{"formula": "the aqueous cleavage of the Ge-Ge bond of Ge(GeH3)(OH)2-GeH3 (a cluster model of germanium) by HF2⁻", "case": "4 further explicit waters, etchant at 1 mol/L, associative path", "xc": "ωB97M-V/SMD//B3LYP-D4", "remark": "this method missed its lab check; the change with temperature is unreliable; ωB97M-V's barriers for Ge and SiGe are far above those from measured etch rates", "Gibbs energy barrier at 80 °C (largest rise from the reactants or any minimum reached first) [kJ/mol]": 130.1, "log10 of the Eyring rate per bond in s⁻¹ (80 °C, 1 mol/L of etchant)": -6.4}
{"formula": "HF2⁻-induced Si–H bond rupture in SiH(SiH3)(OH)-H (a molecular model of silicon) in aqueous media", "case": "3 additional explicit water molecules, 1 M etchant, associative mechanism", "xc": "ωB97M-V/SMD//B3LYP-D4", "remark": "this method missed its lab check; the change with temperature is unreliable", "Gibbs energy barrier at 80 °C (largest rise from the reactants or any minimum reached first) [kJ/mol]": 64.5, "log10 of the Eyring rate per bond in s⁻¹ (80 °C, 1 mol/L of etchant)": 3.3}
{"formula": "aqueous-phase Si–C bond cleavage by H2O in a SiF3-CH3 cluster model of low-k organosilicate glass", "case": "6 additional explicit water molecules, pure water, associative mechanism", "xc": "ωB97M-V/SMD//B3LYP-D4", "remark": "this method missed its lab check; the change with temperature is unreliable", "Gibbs energy barrier at 80 °C (largest rise from the reactants or any minimum reached first) [kJ/mol]": 155.8, "log10 of the Eyring rate per bond in s⁻¹ (80 °C, in pure water)": -10.2, "Gibbs energy barrier at 160 °C (largest rise from the reactants or any minimum reached first) [kJ/mol]": 171.2, "log10 of the Eyring rate per bond in s⁻¹ (160 °C, in pure water)": -7.7}
{"formula": "the aqueous cleavage of the Si-C bond of SiF3-CF3 (a cluster model of a low-k film, as made or after a plasma) by F⁻", "case": "3 further explicit waters, etchant at 1 mol/L, associative path", "xc": "ωB97M-V/SMD//B3LYP-D4", "remark": "this method missed its lab check; the change with temperature is unreliable", "Gibbs energy barrier at 80 °C (largest rise from the reactants or any minimum reached first) [kJ/mol]": 117.0, "log10 of the Eyring rate per bond in s⁻¹ (80 °C, 1 mol/L of etchant)": -4.4}
{"formula": "aqueous hydrolysis of the Si–O bond in the Ga silicate model cluster Si(OH)3-OGa(OH)2(H2O) with the assistance of H3PO4", "case": "3 additional explicit water molecules, 1 M etchant, associative mechanism", "xc": "ωB97M-V/SMD//B3LYP-D4", "remark": "this method missed its lab check; the change with temperature is unreliable; B3LYP-D4 and ωB97M-V disagree, so the saddle may be misplaced; the metal has fewer neighbors than in many solids, so may react far more easily than its film; the metal may hold too few waters; forms with a further bridge, which can be much lower, were left out", "Gibbs energy barrier at 80 °C (largest rise from the reactants or any minimum reached first) [kJ/mol]": 65.1, "log10 of the Eyring rate per bond in s⁻¹ (80 °C, 1 mol/L of etchant)": 3.2, "log10 of the Eyring rate per bond in s⁻¹ (160 °C, 1 mol/L of etchant)": 3.2}
{"formula": "aqueous cleavage of the Si-C bond of SiF3-CH2SiH3 (a cluster model of SiC or SiCO) by water (helped by NH3)", "case": "3 additional explicit water molecules, 1 M etchant, associative mechanism", "xc": "ωB97M-V/SMD//B3LYP-D4", "remark": "this method missed its lab check; the change with temperature is unreliable", "Gibbs energy barrier at 80 °C (largest rise from the reactants or any minimum reached first) [kJ/mol]": 135.4, "log10 of the Eyring rate per bond in s⁻¹ (80 °C, 1 mol/L of etchant)": -7.2}
{"formula": "breaking of the Ti-O bond in a cluster model of TiO2, Ti(OH)3-OTi(OH)3, on reaction with HF in the aqueous phase", "case": "1 M etchant, 6 more waters treated explicitly, bond from the metal to the incoming group forms first", "xc": "ωB97M-V/SMD//B3LYP-D4", "remark": "this method missed its lab check; the change with temperature is unreliable; the metal has fewer neighbors than in many solids, so may react far more easily than its film; the metal may hold too few waters; ωB97M-V's barriers on metals are below measured ones; forms with a further bridge, which can be much lower, were left out", "Gibbs energy barrier at 80 °C (largest rise from the reactants or any minimum reached first) [kJ/mol]": 39.6, "log10 of the Eyring rate per bond in s⁻¹ (80 °C, 1 mol/L of etchant)": 7.0}
{"formula": "cleavage of the Si–Si bond in the Si cluster model SiH2(SiH3)-SiH3 by aqueous F⁻", "case": "4 additional explicit water molecules, 1 M etchant, associative mechanism", "xc": "ωB97M-V/SMD//B3LYP-D4", "remark": "this method missed its lab check; the change with temperature is unreliable", "Gibbs energy barrier at 80 °C (largest rise from the reactants or any minimum reached first) [kJ/mol]": 113.1, "log10 of the Eyring rate per bond in s⁻¹ (80 °C, 1 mol/L of etchant)": -3.9}